[r²SCAN] BaPd2In2 (I4/mmm): average Bader charge of Ba = 1.28 e, average Bader charge of Pd = -0.83 e, average Bader charge of In = 0.19 e
[r²SCAN] MgC2O4 (P21/c): density-of-states mass of conduction electrons = 3.4 m_0, effective density of states in the conduction band at 300 K = 1.6e+20 cm⁻³, energy separation to the next conduction band = 0.58 eV, hole effective mass mh* = 2.3 m_0, hole DOS effective mass = 2.3 m_0, 300 K effective density of valence-band states NV = 8.7e+19 cm⁻³